First-principles data

Calculations on a freestanding Hf0.5Zr0.5O2 membrane with (001) faces and 6 cation layers, derived from the polar oIII polymorph (Pca2_1) (polar axis c, Hf and Zr in alternate planes, with 1 × (O added as a peroxide) on each face per 26 Å² cell, faces named by its polarization as cut) with r2SCAN+rVV10 (remark: not checked against measurements; the film left that phase as it relaxed, and what it became depends on the search) yield a mean bond length of O bound to 2 cations (at the polarization's negative face) of 2.03 Å, a mean Bader charge of O bound to 2 cations (at the polarization's negative face) of -1.26 e, a mean bond length of O bound to 3 cations (at the polarization's negative face) of 2.05 Å, a mean Bader charge of O bound to 3 cations (at the polarization's negative face) of -1.27 e, a mean bond length of O bound to 4 cations (at the polarization's negative face) of 2.24 Å and a mean Bader charge of O bound to 4 cations (at the polarization's negative face) of -1.36 e.
Calculations on a free-standing (011) film of 2 cation layers cut from polar orthorhombic (Pmn21) HfO2 (indexed on a 3.4 × 5.1 × 3.8 Å cell, bare, faces named by its polarization as cut) with r2SCAN+rVV10 (remark: not checked against measurements; the film left that phase as it relaxed, and what it became depends on the search) yield a mean bond length of O bound to 2 cations (at the polarization's positive face) of 1.97 Å, a mean Bader charge of O bound to 2 cations (at the polarization's positive face) of -1.22 e, a mean bond length of O bound to 3 cations (at the polarization's positive face) of 2.14 Å, a mean Bader charge of O bound to 3 cations (at the polarization's positive face) of -1.34 e, a mean bond length of O bound to 4 cations (at the polarization's positive face) of 2.19 Å and a mean Bader charge of O bound to 4 cations (at the polarization's positive face) of -1.35 e.
With r2SCAN+rVV10, we obtain for a freestanding ZrO2 membrane with (001) faces and 4 cation layers, derived from the polar oIII polymorph (Pca2_1) (polar c axis, OH⁻ groups added to the positive face and H⁺ ions to the negative face, 1 of each per 27 Å² surface cell) (remark: not checked against measurements) a mean bond length of O bound to 2 cations (at the polarization's positive face) of 2.00 Å, a mean Bader charge of O bound to 2 cations (at the polarization's positive face) of -1.29 e, a mean bond length of O bound to 4 cations (at the polarization's positive face) of 2.22 Å, a mean Bader charge of O bound to 4 cations (at the polarization's positive face) of -1.37 e, a mean bond length of OH bound to 2 cations (at the polarization's positive face) of 2.25 Å and a mean Bader charge of OH bound to 2 cations (at the polarization's positive face) of -0.71 e.